Computed values

With DFT (LDA), we obtain for SnSi4Ge5 [R3m] an average DOS within approximately ±0.2 eV of the Fermi level of 0.053 states/eV per atom.
Calculations on La2Ni3Ge [P-6m2, hexagonal] with r2SCAN+SOC yield an average DOS within approximately ±0.2 eV of the Fermi level of 0.650 states/eV per atom.
Calculations on SrMg2Sn2 [I4/mmm, tetragonal] (+2.4% uniaxial strain along [110]) with r2SCAN-L yield an average DOS within approximately ±0.2 eV of the Fermi level of 0.290 states/eV per atom, a strain energy per atom of 1.918 meV/atom and a σ (uniaxial, tension positive) of 0.999 GPa.
Calculations on rocksalt indium monophosphide [Fm-3m, cubic] with WC+SOC yield an average DOS within approximately ±0.2 eV of the Fermi level of 0.547 states/eV per atom and a mean Fermi velocity ⟨vF⟩ of 7.306 10⁵ m/s.
With r2SCAN+SOC, we obtain for CaLaIn4 [Imm2, orthorhombic] an average DOS within approximately ±0.2 eV of the Fermi level of 0.509 states/eV per atom.
Calculations on MgCu2Cd [Fm-3m, cubic] (on the lattice of MgCu2In) with DFT-PBEsol yield an average DOS within approximately ±0.2 eV of the Fermi level of 0.272 states/eV per atom and a mean Fermi velocity ⟨vF⟩ of 12.48 10⁵ m/s.
Calculations on Y4AgAl3 [Pmmm, orthorhombic] (on the lattice of Sc4AgAl3) with DFT-HSE06 yield an average DOS within approximately ±0.2 eV of the Fermi level of 0.398 states/eV per atom.
Calculations on RhCu2Al [P4/mmm, tetragonal] with DFT-HSE06 yield an average DOS within approximately ±0.2 eV of the Fermi level of 0.209 states/eV per atom and a mean Fermi velocity ⟨vF⟩ of 8.218 10⁵ m/s.
Calculations on LaYPtPd [F-43m, cubic] with SCAN yield an average DOS within approximately ±0.2 eV of the Fermi level of 0.573 states/eV per atom and a mean Fermi velocity ⟨vF⟩ of 6.553 10⁵ m/s.
With DFT-PBEsol, we obtain for MgScPdSn [F-43m, cubic] an average DOS within approximately ±0.2 eV of the Fermi level of 0.404 states/eV per atom, a GH of 19.11 GPa, a Young's modulus (Voigt–Reuss–Hill average) of 53.49 GPa, a c11 of 94.09 GPa, a c12 of 86.28 GPa and a c44 of 46.63 GPa.
Calculations on V2CIn [P63/mmc, hexagonal] with DFT-HSE06 yield an average DOS within approximately ±0.2 eV of the Fermi level of 0.439 states/eV per atom.
With LAK, we obtain for B2 TiRu an average DOS within approximately ±0.2 eV of the Fermi level of 0.207 states/eV per atom and a mean Fermi velocity ⟨vF⟩ of 7.103 10⁵ m/s.
Calculations on TaTi2SiC4 [P3m1] (-0.8% uniaxial strain along [0001]) with revTPSS yield an average DOS within approximately ±0.2 eV of the Fermi level of 0.270 states/eV per atom.
Calculations on Cu3Au-type PtNi3 with DFT-r2SCAN yield an average DOS within approximately ±0.2 eV of the Fermi level of 1.226 states/eV per atom, a mean Fermi velocity ⟨vF⟩ of 2.991 10⁵ m/s, a spin polarization near the Fermi level of -74.62 % and a maximum spin magnetic moment on a single atom of 0.879 Bohr magnetons.
Calculations on TaZnBi [I4/mmm, tetragonal] with r2SCAN+D3(BJ)+SOC yield an average DOS within approximately ±0.2 eV of the Fermi level of 0.322 states/eV per atom.
Calculations on Ba2TiSnSe6 [Fm-3m, cubic] with DFT-PBEsol (remark: doubtful) yield an average DOS within approximately ±0.2 eV of the Fermi level of 0.406 states/eV per atom.
Calculations on NbCu [P2/m, monoclinic] with HISS yield an average DOS within approximately ±0.2 eV of the Fermi level of 0.627 states/eV per atom.
With LDA (VWN), we obtain for Au2Ag2Al [I4/mmm, tetragonal] (on the lattice of Pd2Ag2Al) an average DOS within approximately ±0.2 eV of the Fermi level of 0.261 states/eV per atom.
With DFT-PBEsol, we obtain for TiNb4 [R-3m, rhombohedral] an average DOS within approximately ±0.2 eV of the Fermi level of 1.547 states/eV per atom, a GH of 36.52 GPa, a Young's modulus (Voigt–Reuss–Hill average) of 102.1 GPa, a c11 of 214.6 GPa, a c12 of 136.2 GPa and a c13 of 145.4 GPa.
With WC, we obtain for Ti6RhTe2 [P-62m, hexagonal] an average DOS within approximately ±0.2 eV of the Fermi level of 0.881 states/eV per atom.
Calculations on LuPd2Ag [P4/mmm, tetragonal] (on the lattice of ScPd2Ag) with AM05 yield an average DOS within approximately ±0.2 eV of the Fermi level of 0.425 states/eV per atom and a mean Fermi velocity ⟨vF⟩ of 2.639 10⁵ m/s.
Calculations on InScCu2O2Te2 [P4mm, tetragonal] with MS2 yield an average DOS within approximately ±0.2 eV of the Fermi level of 0.242 states/eV per atom.
Calculations on Ba2PdLi [R3m, rhombohedral] with AM05 yield an average DOS within approximately ±0.2 eV of the Fermi level of 0.974 states/eV per atom and a mean Fermi velocity ⟨vF⟩ of 2.792 10⁵ m/s.
Calculations on Sc6Al2CN [Fm-3m, cubic] (-1.2% uniaxial strain along [111]) with r2SCAN+rVV10 yield an average DOS within approximately ±0.2 eV of the Fermi level of 0.311 states/eV per atom, a strain energy per atom of 1.782 meV/atom and a σ (uniaxial, tension positive) of -2.644 GPa.